Calculated properties

Formula & Space group & System & Method & Result \\
\hline
VSiP & P4/nmm & fixed TaSiP cell & PBEsol+DMFT & largest lasting moment of a d shell in the paramagnet 0.136 μB; largest instantaneous moment of a d shell 1.839 μB; mass enhancement of the quasiparticles 1.206 \\
Ru2Co2Al7 & C2/m & - & PBEsol+DMFT & largest lasting moment of a d shell in the paramagnet 0.209 μB; largest instantaneous moment of a d shell 1.382 μB; mass enhancement of the quasiparticles 1.283 \\
Ir$_5$Rh$_3$ & I-4m2 & - & PBEsol+DMFT & largest lasting moment of a d shell in the paramagnet 0.086 μB; largest instantaneous moment of a d shell 1.288 μB; mass enhancement of the quasiparticles 1.062 \\
NiPd$_3$Mn$_2$ & C2/m & -0.8% axial strain in the [010] direction & PBEsol+DMFT & largest lasting moment of a d shell in the paramagnet 4.007 μB; largest instantaneous moment of a d shell 4.091 μB \\
TiAu4Zn3 & P4/mmm & - & PBEsol+DMFT & largest lasting moment of a d shell in the paramagnet 0.344 μB; largest instantaneous moment of a d shell 1.710 μB; mass enhancement of the quasiparticles 1.194 \\
TaWCr2C4 & C2/m & - & PBEsol+DMFT & largest lasting moment of a d shell in the paramagnet 0.962 μB; largest instantaneous moment of a d shell 2.090 μB; mass enhancement of the quasiparticles 1.975 \\
MnHfC & P-62m & (0001) in-plane biaxial strain of -1.6% & PBEsol+DMFT & largest lasting moment of a d shell in the paramagnet 0.370 μB; largest instantaneous moment of a d shell 1.851 μB; mass enhancement of the quasiparticles 1.380 \\
Au$_6$PdCr & C2/m & - & PBEsol+DMFT & largest lasting moment of a d shell in the paramagnet 4.465 μB; largest instantaneous moment of a d shell 4.530 μB \\
V$_2$Ti$_2$CN$_3$ & Cmmm & +2.4% axial strain in the [001] direction & PBEsol+DMFT & largest lasting moment of a d shell in the paramagnet 0.385 μB; largest instantaneous moment of a d shell 1.806 μB; mass enhancement of the quasiparticles 1.423 \\
NbTiMoCo & P4mm & on the lattice of HfTiMoCo & PBEsol+DMFT & largest lasting moment of a d shell in the paramagnet 0.321 μB; largest instantaneous moment of a d shell 1.736 μB; mass enhancement of the quasiparticles 1.325 \\
NiFe$_3$Si$_4$ & R3 & - & PBEsol+DMFT & largest lasting moment of a d shell in the paramagnet 0.398 μB; largest instantaneous moment of a d shell 1.644 μB; mass enhancement of the quasiparticles 1.519 \\
TaVMg$_2$N$_4$ & P2/m & - & PBEsol+DMFT & largest lasting moment of a d shell in the paramagnet 1.206 μB; largest instantaneous moment of a d shell 1.960 μB; mass enhancement of the quasiparticles 2.673 \\